{"compound": "In2O3 (cubic, Ia-3) with a substitutional F content of 9.5×10²⁰/cm³ (2.08% of O lattice sites)", "system": "periodic array of neutral dopants, at the undoped r2SCAN lattice, site symmetry 1", "method": "r2SCAN", "remark": "not checked against measurements", "average F nearest-neighbor distance [angstrom]": 2.325, "shortest bond length around F [angstrom]": 2.222, "longest bond distance from F to its first coordination shell [angstrom]": 2.432, "deviation of the fluorine position from the ideal site [angstrom]": 0.12, "avg. NN bond length of the replaced host atom (undoped) [angstrom]": 2.188}